Simulation summary

Compound, Space group, System, Theory, Remark, Result
CaPd2Zn2, No. 139, "neutral vacant Zn site (VZn) (4-fold site), supercell of 30 atoms", r²SCAN, -, "near-Fermi-level density of states (DOS, window half-width ≈ 0.4 eV) 0.306 states/eV per atom"
Sr3CaZn2, -, "(110) film, about 8 Å thick, with Cd for the outermost Ca", r²SCAN, -, "near-Fermi-level density of states (DOS, window half-width ≈ 0.2 eV) 0.874 states/eV per atom"
ordered W0.25Mo0.75, No. 225, -, HSE, -, calculated energy of the lowest unoccupied state relative to the highest occupied state 0.000 eV
CaY2ZrP4, P2/m, "neutral Y vacancy (site 1 of 2), 32-atom cell, from the pure elements", GGA-PBEsol, -, defect formation energy 6.59 eV
LiFeW2O8, No. 15, "neutral vacant O site (VO) (site 3 of 4), supercell of 48 atoms", r²SCAN+rVV10, not the ground state, cell spin magnetic moment 18 μB; largest local spin magnetic moment μ_spin 3.865 μB
ordered Ga0.6Al0.4Sb (100) surface, No. 5, t_film = 14.5 Å, HISS, -, E_vac − E_CBM 4.36 eV
CaIn6Ga, P4/mmm, "neutral In vacancy (site 2 of 2), 32-atom cell, from the pure elements", GGA-PBEsol, -, defect formation energy 0.76 eV
Ba2MgAl3Ge4, No. 115, "neutral vacant Ge site (VGe) (site 3 of 3), supercell of 30 atoms", SCAN, -, "near-Fermi-level density of states (DOS, window half-width ≈ 0.4 eV) 0.310 states/eV per atom"
Nb2WMo4, R3m, "Cr substituting for Mo (next to 4 Mo and 4 Nb), 1 in 16", r²SCAN+rVV10, doubtful: it includes the strain energy of another functional's geometry, energy of substitution 0.74 eV
NbAuAl, No. 194, "neutral vacant Nb site (VNb), supercell of 36 atoms", WC, -, "near-Fermi-level density of states (DOS, window half-width ≈ 0.4 eV) 0.705 states/eV per atom"
ordered Hf0.5Zr0.5Ag, -, "(110) slab, t ≈ 7 Å, outermost Zr atoms replaced with Nb", HISS, -, "near-Fermi-level density of states (DOS, window half-width ≈ 0.2 eV) 0.472 states/eV per atom"
NiTeS, P3m1, "sheet, 4 layers", r²SCAN, doubtful, WF 4.50 eV
Au4In, No. 87, -, PET-OMat-S (machine-learned potential), -, elastic constant C44 22.02 GPa; Poisson's ratio (Hill) 0.436; aggregate compressional wave velocity VP 2.849 km s⁻¹; transverse acoustic velocity vT in polycrystalline form 0.956 km s⁻¹; elastic Debye temperature θD 122.0 K
SnTiO3, -, two-dimensional crystal, r²SCAN, -, IP 5.71 eV
Y2GeO5, No. 15, "Zn on the Ge site (ZnGe), 1 out of 4", DD-RSH-CAM, -, calculated energy of the lowest unoccupied state relative to the highest occupied state 3.890 eV; cell spin magnetic moment 2 μB; largest local spin magnetic moment μ_spin 0.749 μB
ordered PbSnTe1.5S0.5, No. 123, -, SevenNet-0 (machine-learned potential), -, average volume per atom 32.5 Å³/atom
Sr2PdAl, R3m, "neutral Pd vacancy, 28-atom cell, from the pure elements", GGA-PBEsol, -, defect formation energy 2.21 eV
Au12AgZn3, No. 123, "neutral vacant Au site (VAu) (site 3 of 5), supercell of 32 atoms", OFR2, -, "near-Fermi-level density of states (DOS, window half-width ≈ 0.4 eV) 0.294 states/eV per atom"
Mg3Au2Ag2, R-3m, "(0001) surface, 13.4 Å film", HISS, doubtful, "near-Fermi-level density of states (DOS, window half-width ≈ 0.2 eV) 0.227 states/eV per atom"
ordered Ga0.6Al0.4P0.4Sb0.6, No. 160, -, GGA-PBEsol, -, "near-Fermi-level density of states (DOS, window half-width ≈ 0.4 eV) 0.046 states/eV per atom"
HfTaGe (001) surface, No. 129, t_film = 7.4 Å, MGGAC, -, "near-Fermi-level density of states (DOS, window half-width ≈ 0.2 eV) 1.368 states/eV per atom"
WPt4 (110) surface, No. 87, t_film = 13.2 Å, r²SCAN, -, WF 5.03 eV
Y2ZnAl, No. 123, "neutral interstitial H atom (H_i), relative to the pure elements, supercell of 32 atoms", r²SCAN, -, defect formation energy -0.30 eV
TaNb2SiC4, No. 156, "B on the C site (BC) (next to 3 Nb and 1 Si), 1 out of 16", r²SCAN, -, unit-cell parameter a 3.303 Å; lattice constant c 11.26 Å; average distance from the dopant site to its 4 nearest neighbors 2.128 Å; relative change in volume per atom 0.733 %